amorphous SiO$_{2}$ with an areal OH density of 4.1 groups/nm², reaction O-H* + Si(nPr)(OMe)3 → O-Si(OMe)3* + C3H8 (first ligand exchange), 1.45 nm² cell
functional: transition-state theory on HSE06-D3(BJ)//r2SCAN+rVV10
remark: r2SCAN+rVV10 missed its lab check on barriers; one patch of a glass that a learned potential made
log₁₀ of the first-order rate constant for reaction from the adsorbed state, in s⁻¹, at 100 °C: -17.3
log₁₀ of the first-order rate constant for reaction from the adsorbed state, in s⁻¹, at 200 °C: -10.9
log₁₀ of the first-order rate constant for reaction from the adsorbed state, in s⁻¹, at 300 °C: -6.8
log₁₀ of the first-order rate constant for reaction from the adsorbed state, in s⁻¹, at 400 °C: -3.9

otherwise clean GaP(001)-2×4 with mixed dimers, reaction H* + H* → H2(g) (recombinative desorption) at the two atoms of one dimer (Ga-H and P-H), 2.36 nm² cell
functional: transition-state theory on HSE06-D3(BJ)//r2SCAN+rVV10
remark: r2SCAN+rVV10 missed its lab check on barriers; a higher saddle may lie on the way; the surface rearranged as it relaxed
decadic logarithm of the kinetic constant for passing over the barrier, k in s⁻¹, at 400 °C: 3.0
decadic logarithm of the kinetic constant for passing over the barrier, k in s⁻¹, at 550 °C: 4.8
decadic logarithm of the kinetic constant for passing over the barrier, k in s⁻¹, at 700 °C: 6.1

clean Si(001)-2×1 at an in-plane strain of +1.5%, reaction Sb (second layer) + Si (top layer) → Sb (top layer) + Si (second layer) (direct exchange between the top two layers; the two bonded atoms swap places directly, with no adatom or vacancy to help), 2.44 nm² cell
functional: transition-state theory on r2SCAN+rVV10
remark: not checked against measurements; a bare dimer is flat rather than buckled in some state; its electronic state is in doubt; on this stretched face a flat dimer may be lower
decadic logarithm of the kinetic constant for passing over the barrier, k in s⁻¹, at 400 °C: 5.7
decadic logarithm of the kinetic constant for passing over the barrier, k in s⁻¹, at 600 °C: 7.5
decadic logarithm of the kinetic constant for passing over the barrier, k in s⁻¹, at 800 °C: 8.6
decadic logarithm of the kinetic constant for passing over the barrier, k in s⁻¹, at 1000 °C: 9.3

(2×1) Si(100) with H on every dimer atom, one each, etch step (*Si)2(*SiH)SiH + H2O(g) + NH3(g) → (*Si)2(*SiH)Si(OH) + H2(g) + NH3(g) (H2O replacing H, with NH3 as the proton's relay), 1.18 nm² cell
functional: transition-state theory on r2SCAN+rVV10
remark: this method missed its lab check on barriers; the saddle may be that of another motion
log10 of the first-order rate constant in s⁻¹ for reaction of the adsorbed reactant at 25 °C: -0.4
log10 of the first-order rate constant in s⁻¹ for reaction of the adsorbed reactant at 250 °C: 4.2
log10 of the first-order rate constant in s⁻¹ for reaction of the adsorbed reactant at 600 °C: 6.6